trigonal Sn₈Pt₇Ni (space group #164) by hybrid DFT (HSE06) (remark: doubtful: it includes the strain energy of another functional's geometry) -> formation energy -0.7 eV per atom
Ta3Nb3Mo2 (space group R-3m) by PET-OMat-S (machine-learned potential) -> formation energy 0.0 eV per atom